Compound, Space group, System, Functional, Ionization energy [eV]
Bi2OSe2, P4/nmm, "(100) surface, 8.1 Å film", GGA-PBEsol, 5.26